Computed values

Formula, Space group, System, Method, Remark, Result
yttrium ruthenium silicide YRu₂Si₂, I4/mmm, "(100)-oriented surface, 6.2 Å film", GGA-PBEsol, -, electron work function 4.4 eV
Mg₃Cd₃S₃Te₂Se(101̄0) slab, P31m, 6.5 Å film, GGA-PBE, -, ⟨dNN⟩ 2.513 Å; geometric slab thickness excluding atomic radii 4.936 Å; minimum interatomic distance 2.386 Å
Ta3CP2, R32, -, GGA-PBEsol, -, formation enthalpy -0.6 eV/atom
ordered In₀.₅Ga₀.₅As(010) slab, Cm, 8.4 Å film, GGA-PBE, -, conduction band minimum below the vacuum level 4.0 eV
CaC2-type BaO₂(001) slab, -, 6.9 Å film, GGA-PBE, -, calculated smallest valence-to-conduction band gap at the same k-point 2.588 eV
ordered NaTa₀.₅Nb₀.₅S₃, R3, -, PET-OMat-S (machine-learned potential), -, formation enthalpy -1.0 eV/atom
HfSnCl8, P2, -, DFT-LDA, doubtful: it includes the strain energy of another functional's geometry, mixing energy relative to HfCl₄ and SnCl₄ in the P2/c structure 3.684 meV/atom
ordered AlP₀.₂₅Sb₀.₂₅As₀.₅, I4̄, -, GGA-PBEsol, -, volume 24 Å³/atom
GeSi₅(112̄0) slab, P3m1, "7.7 Å film, hydrogen-capped", HSE06@PBE, -, calculated smallest valence-to-conduction band gap at the same k-point 1.846 eV
CuInHfO4, Imma, -, MACE-MPA-0 (machine-learned potential), "doubtful: the cells may differ in a second way, such as a distortion that only some of them made, so their differences needn't come from the stated change", GH 57.65 GPa; VRH Young's modulus 150.2 GPa; ω_max(Γ) of the simulation cell 598.5 cm-1
Si2CGe, P1, -, PW91, -, "near-Fermi-level density of states (DOS, window half-width ≈ 0.4 eV) 0.171 states/eV per atom"
Na₆Cl₅Br, C2/m, -, GGA-PBEsol, -, unit-cell edge length a 13.27 Å; unit cell dimension b 4.001 Å; lattice parameter c 11.32 Å
Hg₂MgS₂Se, I4̄m2, -, GGA-PBEsol, -, unit-cell edge length a 4.197 Å; lattice parameter c 17.42 Å; crystallographic density Dx 6.154 g/cm³; ⟨dNN⟩ 2.523 Å; minimum interatomic distance 2.459 Å
ordered Hf₁.₅Ti₁.₅CrN₄, Immm, -, r2SCAN meta-GGA, -, average distance from Hf to its 6 nearest neighbors 2.189 Å
hexagonal Na3P, P63/mmc, "(0001) surface, 8.8 Å film", r2SCAN meta-GGA, doubtful: it includes the strain energy of another functional's geometry, surface formation energy 0.4 J m-2
ordered Al₀.₅In₀.₅BO₃, R3̄, -, MACE-MPA-0 (machine-learned potential), -, volume 9 Å³/atom